DFT results

We ran r2SCAN+rVV10//rev-vdW-DF2 on decomposition of Ir(C$_{2}$H$_{4}$)* to Ir* + C$_{2}$H$_{4}$* on Al/Ir-terminated IrAl(110) pre-dosed with 5.9 AlCl per nm² (slab cell with a surface area of 1.02 nm²) (remark: the same calculation in rev-vdW-DF2 missed its lab check on clean surfaces' barriers; the layer rearranges into a higher form than its reference, and a lower one may exist; only an estimate, as no saddle converged) and found that its activation energy (E$_{a}$) relative to the adsorbed reactant state is 2.06 eV. When C on O's site next to Zn on Ga's site in β-Ga2O3 (space group C2/m) (in its lowest form at each charge) is calculated with HSE06 (remark: not checked against measurements), the relaxation volume in charge state 0 is 8.1 Å^3. When a Co atom (in C5H5Co; bonded to 5 C, and to 4 W of the surface) of the adsorbed product of the step Co(C5H5)(CO)* → Co(C5H5)* + CO* (earlier: CoCp(CO)2 dissociates at its bond to CO) on bare (110)-oriented tungsten surface (0.88 nm⁻² coverage) is calculated with r2SCAN ΔSCF on r2SCAN+rVV10 geometries (remark: not checked against measurements; the product may have lower forms; less sure for a transition metal in a compound), the core-level Co 2p3/2 binding-energy shift (relative to Co bonded to 7 C in gaseous CoCp(CO)2, after adding the adsorbate-free surface's work function) is -2.84 eV, the initial-state part of the Co 2p3/2 shift (relative to Co bonded to 7 C in gaseous CoCp(CO)2, after adding the adsorbate-free surface's work function) is 0.38 eV and the final-state (screening) part of the Co 2p3/2 shift (relative to Co bonded to 7 C in gaseous CoCp(CO)2, after adding the adsorbate-free surface's work function) is -3.22 eV. When the reaction N2H4(g) + CH3* → N2H3* + CH4(g) (exchange with a surface group; the molecule's H atom bonds to the surface group's C atom, and the rest of the molecule stays on the surface) at a surface Ga atom on otherwise hydrogen-covered GaN(0001) surface (θ(H) = 3/4, H adsorbed on a neighbouring Ga atom, in-plane cell area 1.05 nm²) is calculated with RPBE//r2SCAN+rVV10 (remark: not checked against measurements), the energy of adsorption before reaction, with negative values for bound states is -1.13 eV, the reaction energy ΔE, separated reactants → separated products is -1.02 eV, the E$_{rxn}$ with the gaseous product still adsorbed, relative to the separated reactants is -0.82 eV and the E$_{des}$ (product) is -0.20 eV. We ran r2SCAN on As on Al's site in wurtzite AlN (space group P63mc) (net spin 0 μB at charge +2 and 1 μB at charge +1) (remark: one charge is never the lowest (negative U); such energies were too low in their lab check) and found that its E$_{em}$ for electron capture at q = +2 (vertical, if radiative) is 0.79 eV, its E$_{abs}$ for electron photoemission to the conduction band from q = +1 (vertical) is 3.44 eV, its E$_{em}$^vert (h⁺ capture, initial q = +1) is 1.46 eV and its E$_{abs}$ for hole photoemission to the valence band from q = +2 (vertical) is 4.11 eV. When the aqueous cleavage of the Si-N bond of Si(OPO(OH)2)(OH)2-NHSiH3 (a cluster model of nitride in phosphoric acid) by OH⁻ with N(CH3)4⁺ (3 further explicit waters, etchant at 1 mol/L, its parts already together, an alternative to the lowest path found, associative path) is calculated with r2SCAN-D4/SMD//B3LYP-D4 (remark: this method missed its lab check; ωB97M-V's Si-N barriers are far below those from measured etch rates), the activation free energy at 25 °C (largest rise from the reactants or any earlier minimum) is 60.4 kJ mol⁻¹. We ran RPBE on r2SCAN geometries on vacancy-mediated migration of potassium in AlTi$_{2}$N (space group P6$_{3}$/mmc) (substituting for Al, as a complex with a vacant Al site) (remark: not checked against measurements) and found that its impurity–vacancy binding energy (positive if attractive) is 0.68 eV. When the reaction Ru(cymene)* + O* → Ru(cyclo[C(C(CH3)2)CHCHC(CH3)CHCH])* + OH* on Ru(0001) (cymene: p-cymene) is calculated with harmonic transition-state theory on r2SCAN+rVV10//rev-vdW-DF2 (remark: the same calculation in rev-vdW-DF2 missed its lab check on barriers; an adsorbate's ring lies on the surface, and has nearly left its metal; the barrier may be too low, as DFT didn't follow the whole path), the log10 of the reverse rate coefficient in s⁻¹ per surface site at 300 °C, for unit coverages of the reacting species is 0.9. We ran r2SCAN on chlorine incorporated in place of oxygen in an amorphous In-Ga-O network (In-to-Ga ratio of 1 to 5) (O site originally coordinated by three Ga at 1.85, 1.90 and 1.91 Å, Fermi level at the CBM, relative to ½Cl$_{2}$ and ½O$_{2}$) (remark: a learned potential made the glass; not checked against measurements; one site in one model; includes a lasting rearrangement of the glass) and found that its E$_{form}$, charge state +1 is 3.25 eV and its E$_{form}$, charge state -1 is 4.52 eV. When the bimolecular gas-phase exchange NbF$_{5}$ + BBr$_{3}$ → NbBrF$_{4}$ + BBr$_{2}$F is calculated with ωB97M-V//ωB97X-D3(BJ) (remark: not checked against measurements), the 298 K reaction enthalpy is -37.8 kJ mol⁻¹, the ΔG$_{rxn}$ (100 °C, 1 bar) is -44.1 kJ mol⁻¹, the ΔG$_{rxn}$ (200 °C, 1 bar) is -45.6 kJ mol⁻¹, the ΔG$_{rxn}$ (300 °C, 1 bar) is -47.0 kJ mol⁻¹ and the ΔG$_{rxn}$ (400 °C, 1 bar) is -48.4 kJ mol⁻¹. When the H$_{i}$-Al$_{La}$ associate in hexagonal lanthanum oxide (space group P$\bar{3}$m1) (charge 0, spin 1/2, about C1 symmetry, nucleus: La with 7 O at 2.33 to 2.80 Å and 1 H at 2.69 Å, with the most spin) is calculated with DD-PBE0 on HSE06 geometries (remark: this charge is never the stable one; the cell is far too small for this state), the N↑ − N↓ in the atom's Voronoi cell is 0.137 electrons. When the gas-phase dissociation NbF5(thf)⁺ (in loosely held pieces) → NbF5 + THF⁺ (thf: tetrahydrofuran) is calculated with ωB97M-V//ωB97X-D3(BJ) (remark: not checked against measurements), the energy of dissociation at 0 K is 0.33 eV. We ran HSE06 on the N$_{O}$-N$_{O}$ associate in hafnium oxide (HfO$_{2}$) (space group Pca2$_{1}$) (charge -1, spin 1/2, on the O site with 3 Hf at a mean 2.10 Å and the O site with 4 Hf at a mean 2.18 Å, about C1 symmetry, nucleus: Hf with 6 O at 2.04 to 2.27 Å and 1 N at 2.17 Å, 2.17 Å from the atom with the most spin) (remark: this charge is never the stable one; the electron may be partly the host's own) and found that its N↑ − N↓ in the atom's Voronoi cell is -0.006 electrons, its s-orbital spin population in the atom's PAW sphere is -0.001 electrons and its atomic d spin population ρ$_{d}$ (PAW sphere) is -0.007 electrons. We ran r2SCAN + one-dimensional multiphonon theory with HSE06 coupling on the point defect C$_{S}$ in molybdenite (molybdenum disulfide) (space group P6$_{3}$/mmc) (spin magnetic moments of 0 and 1 μB in charge states 0 and -1, respectively) (remark: other routes probably dominate; such values missed their lab check badly, and real capture can be far faster) and found that its direct multiphonon hole capture cross-section at 300 K, charge state -1 is 1.2e-15 cm². We ran HSE06 on P on In's site next to Se on P's site in zinc-blende InP (space group F-43m) (in its lowest form at each charge) (remark: the pair may not be bound) and found that its double donor level (+/2+) above E$_{v}$ is 0.18 eV, its rate of change with pressure of E$_{T}$ − E$_{V}$ for the (+2/+1) level is -3 meV/GPa and its pressure coefficient of the (+2/+1) transition level relative to the conduction band, as depth below the CBM is 92 meV/GPa. When interstitial He in VSi2 (space group P6222) (another low site, He next to 2 V and 2 Si, 1.50 Å from the nearest ideal Si site) is calculated with r2SCAN, the nearest He–V separation is 1.71 Å and the nearest He–Si separation is 1.99 Å. When gadolinium-doped tetragonal HfO$_{2}$ (space group P42/nmc) with Gd on 6.25% of its cation sites and compensating vacancies on 1.56% of its O sites (coherent with the (001) plane of the polar phase at +1% biaxial strain, in its own most stable orientation, one SQS supercell (Hf$_{30}$Gd$_{2}$O$_{63}$)) is calculated with r2SCAN+rVV10 (remark: this method missed its lab check; the tetragonal cell is distorted, and is tetragonal only on average), the energy referenced to the polar Pca21 film is 23.0 meV per formula unit. We ran LAK on r2SCAN geometries on a Zn atom (bonded to 4 O; 2.72 Å from the defect) at an O vacancy holding two H (charge 0; as two H on metals; the missing O was bonded to 2 In and 2 Zn; nearest metals Zn at 1.9 Å, In at 2.2 Å, In at 2.5 Å, Zn at 2.7 Å and Zn at 3.6 Å) in a-InZnO (In:Zn = 1:5) (remark: such values missed their lab check; a learned potential made the glass) and found that its ⁶⁷Zn quadrupolar coupling constant C_Q is -20.0 MHz. When P diffusion along the Σ7 (321)[-111] symmetric tilt grain boundary in fcc Rh is calculated with PBEsol (remark: the same calculation in r2SCAN missed its lab check), the ΔE$_{seg}$ (reference: most stable solute site in bulk Rh, negative = segregation favored) is -1.65 eV. We ran LAK on r2SCAN geometries on an O atom (bonded to 4 In; 2.66 Å from the defect) at an O vacancy holding one H (charge +1; as H on metal; the missing O was bonded to 4 In; nearest metals In at 1.9 Å, In at 2.3 Å, In at 2.6 Å, In at 2.8 Å and In at 3.3 Å) in a-InGaO (In:Ga = 3:1) (remark: such values missed their lab check; a learned potential made the glass; the sign means little, as η is near 1) and found that its NQCC C_Q for ¹⁷O is 0.87 MHz. When the point defect Sr$_{Hf}$ in HZO (HfZrO$_{4}$) (space group Pc) (polar orthorhombic phase, Hf and Zr in alternate (001) planes, charge -1, spin 1/2, about C1 symmetry, nucleus: Zr with 7 O at 2.01 to 2.35 Å, 2.1 Å from the atom with the most spin) is calculated with HSE06 (remark: this charge is never the stable one; the isotropic part is numerically unsure by about 3 MHz; the isotropic part lacks core polarization), the a$_{iso}$(⁹¹Zr) is 14.8 MHz. When the reaction cyclo[C(CHO)CHCHCHCH]* → cyclo[C(CO)CHCHCHCH]* + H* on Pt(111) is calculated with harmonic transition-state theory on rev-vdW-DF2 (remark: this method missed its lab check on barriers), the log10 of the rate constant of the forward reaction in s⁻¹ at 200 °C is 9.0, the log10 of the rate constant of the forward reaction in s⁻¹ at 300 °C is 9.9, the log10 of the rate constant of the forward reaction in s⁻¹ at 400 °C is 10.5 and the log10 of the reverse rate coefficient in s⁻¹ per surface site at 300 °C, for unit coverages of the reacting species is 4.1. When one triplet O2 molecule in amorphous phase of TiSi$_{2}$O$_{6}$ (at one cell's bottleneck, in a ring of 3 Ti, 4 Si and 7 O atoms, centred 2.33 Å from the nearest atom of the undisturbed glass, closest contact O to O 2.46 Å, at the transition state) is calculated with r2SCAN+rVV10 (remark: a learned potential made the glass; the search can miss sites where the gas takes an electron or reacts), the total Bader charge of the molecule is -0.04 e, the fraction of the free-molecule spin retained on the molecule is 0.98, the bond length r of the molecule is 1.226 Å, the maximum displacement d$_{max}$ of any glass atom is 0.34 Å and the distortion energy of the glass matrix is 0.32 eV. When the reaction PH3(g) → PH2* + H* (dissociative adsorption; PH2 goes to the Si atom and H to the Ge atom) at the two atoms of one dimer (bare Si and bare Ge) on clean 2×1 surface of pseudomorphic Si$_{0.5}$Ge$_{0.5}$(001) with the Si in-plane lattice parameter (in-plane strain −2.0%) (in-plane supercell area 2.36 nm²) is calculated with HSE06-D3(BJ)//r2SCAN+rVV10 (remark: not checked against measurements; one random arrangement of the alloy), the energy of adsorption before reaction, with negative values for bound states is -1.37 eV and the energy change on going from the separated reactants to the product is -1.89 eV.